{"compound": "manganese at a Σ7 (321)[-111] symmetrical tilt grain boundary in face-centered cubic copper", "system": "substituting for Cu, 1.05 solute atoms per nm²", "method": "r²SCAN", "smallest distance between an manganese atom and any copper atom [Å]": 2.53, "q_Bader(Mn solute) [e]": 0.80, "additional expansion perpendicular to the boundary plane vs. the clean boundary [Å]": 0.03, "Mn solute magnetic moment [Bohr magnetons]": 4.12}